r2SCAN ΔSCF gives a palladium-for-tin substitution in tetragonal rutile SnO2 (charge 0, atom: Sn with 6 O at 2.05 to 2.07 Å, 3.2 Å from the defect) (remark: such values missed their lab check, which had only other elements) a binding-energy shift of the Sn 3d photoemission peak from its position in the defect-free material of -0.09 eV, an initial-state Sn 3d binding-energy shift with respect to the pristine crystal of -0.04 eV and a final-state contribution to the Sn 3d core-level shift relative to the perfect crystal of -0.05 eV.